Simulation summary

| crystal | symmetry | case | method | remark | result |
|---|---|---|---|---|---|
| 4H-SiC | - | $\mathrm{Fe_{C}}$ defect, 4H phase, quasicubic C site, +2 charge state, spin moment 2 μ$_{B}$, Fe displaced from the lattice site, without scattering by free carriers, defect density 1e20 cm⁻³, direction-averaged | PBEsol (partly with r²SCAN force constants) + T-matrix and Boltzmann transport | the same calculation in r2SCAN missed its lab check on dopants that give free carriers; leaves out scattering by the defect's spin or reorientation; may not be converged in the phonon mesh; from a small supercell, whose images affect the defect strongly; rough, as it relaxed to another structure than r2SCAN's; that move may be an artifact of one k-point; sensitive to a small gap between the defect's levels | lattice thermal conductivity at room temperature with defect scattering from the mass difference only 229 W/mK |
| zinc blende AlAs | - | $\mathrm{Hf_{Al}}$ defect, +1 charge state, 1 × 10²⁰ defects per cm³, excluding phonon scattering by free carriers | r²SCAN + T-matrix and Boltzmann transport | this method missed its lab check on dopants that give free carriers | lattice thermal conductivity at room temperature with defect scattering from the mass difference only 33.1 W/mK |
| zinc-blende InAs | F-43m | interstitial F, charge -1, no free-carrier scattering, 1e20 defects/cm³ | r²SCAN + T-matrix and Boltzmann transport | this method missed its lab check on dopants that give free carriers; the defect's scattering is probably a little low; the host's gap nearly or wholly closes in this functional | k$_{L}$ (T = 300 K, boundary scattering length 20 nm) 2.79 W/mK; k$_{L}$ (T = 300 K, boundary scattering length 100 nm) 5.65 W/mK; k$_{L}$ (T = 300 K, boundary scattering length 1000 nm) 11.0 W/mK |
| wurtzite ZnO | P63mc | As on O's site, neutral, 1 unpaired electron, 1e20 defects/cm³ | HSE06 (partly with r²SCAN force constants) + T-matrix and Boltzmann transport | the same calculation in r2SCAN missed its lab check; leaves out scattering by the defect's spin or reorientation | in-plane (⊥ c) lattice thermal conductivity at room temperature 23.5 W/mK; lattice contribution to the thermal conductivity in the c direction at room temperature 27.8 W/mK |
| cubic diamond (C) | - | $\mathrm{Mg_{C}}$ defect, -2 charge state, 1 × 10²⁰ defects per cm³, excluding phonon scattering by free carriers | PBEsol (partly with r²SCAN force constants) + T-matrix and Boltzmann transport | the same calculation in r2SCAN missed its lab check on dopants that give free carriers; from a small supercell, whose images affect the defect strongly | k$_{L}$ (T = 300 K, boundary scattering length 20 nm) 61.9 W/mK; k$_{L}$ (T = 300 K, boundary scattering length 100 nm) 160 W/mK; k$_{L}$ (T = 300 K, boundary scattering length 1000 nm) 313 W/mK |
| wurtzite InN | P6$_{3}$mc, No. 186 | $\mathrm{F_{N}}$ defect, q = +2, w/o free-carrier scattering, directional avg. | PBEsol (partly with r²SCAN force constants) + T-matrix and Boltzmann transport | the same calculation in r2SCAN missed its lab check on dopants that give free carriers; the defect's scattering is probably a little low; the host's gap nearly or wholly closes in this functional | κ$_{L}$ at room temperature with 1 × 10¹⁷ defects/cm³ 112 W/mK; phonon thermal conductivity at room temperature and a defect density of 1 × 10¹⁸ cm⁻³ 110 W/mK; lattice thermal conductivity at room temperature for a defect concentration of 1 × 10¹⁹ cm⁻³ 94.4 W/mK; k$_{ph}$ (300 K, defect conc. 1e20 cm⁻³) 52.3 W/mK; κ$_{L}$ at room temperature with 1 × 10²¹ defects/cm³ 20.9 W/mK |
| 2H-AlN | - | $\mathrm{W_{Al}}$ defect, q = +3, defect density 1×10²⁰ cm⁻³, without phonon-carrier scattering, orientational average | HSE06 (partly with r²SCAN force constants) + T-matrix and Boltzmann transport | the same calculation in r2SCAN missed its lab check on dopants that give free carriers; the defect's scattering is probably a little low | phonon thermal conductivity at room temperature with defect-induced force-constant changes but no mass difference 202 W/mK |
| MgO | Fm-3m, No. 225 | $\mathrm{Ca_{Mg}}$ defect, with 1 × 10²⁰ cm⁻³ of charge-neutral defects | HSE06 (partly with r²SCAN force constants) + T-matrix and Boltzmann transport | the same calculation in r2SCAN missed its lab check | lattice thermal conductivity at room temperature with defect scattering from the mass difference only 51.3 W/mK; phonon thermal conductivity at room temperature with defect-induced force-constant changes but no mass difference 49.8 W/mK |
| corundum (Al$_{2}$O$_{3}$) | - | $\mathrm{Fe_{Al}}$ defect, isotropic average, defect density 1e20 cm-3, +2 charge state, 3 unpaired spins, electron-phonon scattering not included | HSE06 (partly with r²SCAN force constants) + T-matrix and Boltzmann transport | the same calculation in r2SCAN missed its lab check on dopants that give free carriers; the defect's scattering is probably a little low; leaves out scattering by the defect's spin or reorientation | k$_{L}$ (T = 300 K, boundary scattering length 20 nm) 11.1 W/mK; k$_{L}$ (T = 300 K, boundary scattering length 100 nm) 18.1 W/mK; k$_{L}$ (T = 300 K, boundary scattering length 1000 nm) 26.7 W/mK |
| tetragonal rutile SnO$_{2}$ | - | $\mathrm{Ga_{Sn}}$ defect, q = -1, defect density 1×10²⁰ cm⁻³, without phonon-carrier scattering, orientational average | HSE06 (partly with r²SCAN force constants) + T-matrix and Boltzmann transport | the same calculation in r2SCAN missed its lab check on dopants that give free carriers | lattice thermal conductivity at room temperature with defect scattering from the mass difference only 44.6 W/mK |
| β-Ga$_{2}$O$_{3}$ | C2/m, No. 12 | orientationally averaged | PBEsol (partly with r²SCAN force constants) + Boltzmann transport (3- and 4-phonon and isotope scattering) | not checked against measurements | k$_{L}$ (T = 300 K, boundary scattering length 20 nm) 5.82 W/mK; k$_{L}$ (T = 300 K, boundary scattering length 100 nm) 9.51 W/mK; k$_{L}$ (T = 300 K, boundary scattering length 1000 nm) 14.2 W/mK |
| 3C-GaP | - | $\mathrm{Zn_{Ga}}$ defect, q = -1, without phonon-carrier scattering | HSE06 (partly with r²SCAN force constants) + T-matrix and Boltzmann transport | the same calculation in r2SCAN missed its lab check on dopants that give free carriers; the defect's scattering is probably a little low | κ$_{L}$ at room temperature with 1 × 10¹⁷ defects/cm³ 114 W/mK; phonon thermal conductivity at room temperature and a defect density of 1 × 10¹⁸ cm⁻³ 114 W/mK; lattice thermal conductivity at room temperature for a defect concentration of 1 × 10¹⁹ cm⁻³ 111 W/mK; k$_{ph}$ (300 K, defect conc. 1e20 cm⁻³) 95.8 W/mK; κ$_{L}$ at room temperature with 1 × 10²¹ defects/cm³ 54.5 W/mK |
| monoclinic HfO2 | P21/c | La on Hf's site, charge -1, no free-carrier scattering, 1e20 defects/cm³, averaged over directions | r²SCAN + T-matrix and Boltzmann transport | this method missed its lab check on dopants that give free carriers; the host's anharmonic force constants fit less well than usual | lattice thermal conductivity at room temperature with defect scattering from the mass difference only 12.9 W/mK |
| zinc blende Ge$_{0.5}$Si$_{0.5}$ | F-43m, No. 216 | $\mathrm{P_{i}}$ defect, modeled as ordered, q = +1 defects at 1E20/cm³, no phonon scattering by electrons or holes | PBEsol (partly with r²SCAN force constants) + T-matrix and Boltzmann transport | the same calculation in r2SCAN missed its lab check on dopants that give free carriers; from a small supercell, whose images affect the defect strongly; the real, disordered material conducts heat much less well; the force constants are rough | lattice thermal conductivity at room temperature with defect scattering from force-constant changes only (defect mass neglected) 52.3 W/mK |
| ZnInGaO$_{4}$ | R3m, No. 160 | $\mathrm{Ti_{Zn}}$ defect, ordered approximant, 1e20 defects/cc, each with charge +2, excl. free-carrier scattering, directional avg. | r²SCAN + T-matrix and Boltzmann transport | this method missed its lab check on dopants that give free carriers; the real, disordered material conducts heat much less well | lattice thermal conductivity at room temperature with defect scattering from the mass difference only 24.4 W/mK |
| baddeleyite (ZrO$_{2}$) | - | $\mathrm{As_{Zr}}$ defect, q = -1, defect density 1×10²⁰ cm⁻³, without phonon-carrier scattering, orientational average | PBEsol (partly with r²SCAN force constants) + T-matrix and Boltzmann transport | the same calculation in r2SCAN missed its lab check on dopants that give free carriers; the host's anharmonic force constants fit less well than usual | lattice thermal conductivity at room temperature with defect scattering from the mass difference only 10.7 W/mK |
| zinc blende GaAs | - | $\mathrm{Mg_{Ga}}$ defect, -1 charge state, 1 × 10²⁰ defects per cm³, excluding phonon scattering by free carriers | HSE06 (partly with r²SCAN force constants) + T-matrix and Boltzmann transport | the same calculation in r2SCAN missed its lab check on dopants that give free carriers; the defect's scattering is probably a little low | k$_{L}$ (T = 300 K, boundary scattering length 20 nm) 6.47 W/mK; k$_{L}$ (T = 300 K, boundary scattering length 100 nm) 13.5 W/mK; k$_{L}$ (T = 300 K, boundary scattering length 1000 nm) 24.0 W/mK |
| beta-Si$_{3}$N$_{4}$ | - | $\mathrm{Na_{Si}}$ defect, q = -3, defect density 1×10²⁰ cm⁻³, without phonon-carrier scattering, orientational average | PBEsol (partly with r²SCAN force constants) + T-matrix and Boltzmann transport | the same calculation in r2SCAN missed its lab check on dopants that give free carriers; this method makes the pure crystal's conductivity far too high | lattice thermal conductivity at room temperature with defect scattering from the mass difference only 161 W/mK |
| zinc blende BP | F-43m, No. 216 | $\mathrm{Cu_{i}}$ defect, q = +1, without phonon-carrier scattering | HSE06 (partly with r²SCAN force constants) + T-matrix and Boltzmann transport | the same calculation in r2SCAN missed its lab check on dopants that give free carriers | κ$_{L}$ at room temperature with 1 × 10¹⁷ defects/cm³ 529 W/mK; phonon thermal conductivity at room temperature and a defect density of 1 × 10¹⁸ cm⁻³ 496 W/mK; lattice thermal conductivity at room temperature for a defect concentration of 1 × 10¹⁹ cm⁻³ 390 W/mK; k$_{ph}$ (300 K, defect conc. 1e20 cm⁻³) 197 W/mK; κ$_{L}$ at room temperature with 1 × 10²¹ defects/cm³ 62.1 W/mK |
| cubic BAs | - | $\mathrm{Cl_{As}}$ defect, charge state 0, 2 unpaired spins, defect concentration 1e20 cm⁻³ | r²SCAN + T-matrix and Boltzmann transport | this method missed its lab check; leaves out scattering by the defect's spin or reorientation | lattice thermal conductivity at room temperature with defect scattering from the mass difference only 282 W/mK; phonon thermal conductivity at room temperature with defect-induced force-constant changes but no mass difference 119 W/mK |
| zinc blende InP | F-43m, No. 216 | $\mathrm{Cl_{P}}$ defect, +2 charge state, 1 × 10²⁰ defects per cm³, excluding phonon scattering by free carriers | r²SCAN + T-matrix and Boltzmann transport | this method missed its lab check on dopants that give free carriers; the defect's scattering is probably a little low | k$_{L}$ (T = 300 K, boundary scattering length 20 nm) 3.58 W/mK; k$_{L}$ (T = 300 K, boundary scattering length 100 nm) 6.89 W/mK; k$_{L}$ (T = 300 K, boundary scattering length 1000 nm) 11.8 W/mK |
| diamond-cubic Ge | Fd-3m | interstitial Mg, charge +2, no free-carrier scattering, 1e20 defects/cm³ | r²SCAN + T-matrix and Boltzmann transport | this method missed its lab check on dopants that give free carriers | k$_{L}$ (T = 300 K, boundary scattering length 20 nm) 6.83 W/mK; k$_{L}$ (T = 300 K, boundary scattering length 100 nm) 14.3 W/mK; k$_{L}$ (T = 300 K, boundary scattering length 1000 nm) 27.4 W/mK |
| AlSb | F-43m, No. 216 | $\mathrm{Ni_{i}}$ defect, with 1 × 10²⁰ cm⁻³ of charge-neutral defects | PBEsol (partly with r²SCAN force constants) + T-matrix and Boltzmann transport | the same calculation in r2SCAN missed its lab check | lattice thermal conductivity at room temperature with defect scattering from force-constant changes only (defect mass neglected) 26.7 W/mK |
| α-GaN | - | $\mathrm{P_{N}}$ defect, isotropic average, with 1e20 neutral defects per cm³ | HSE06 (partly with r²SCAN force constants) + T-matrix and Boltzmann transport | the same calculation in r2SCAN missed its lab check | k$_{L}$ (T = 300 K, boundary scattering length 20 nm) 17.9 W/mK; k$_{L}$ (T = 300 K, boundary scattering length 100 nm) 42.4 W/mK; k$_{L}$ (T = 300 K, boundary scattering length 1000 nm) 90.3 W/mK |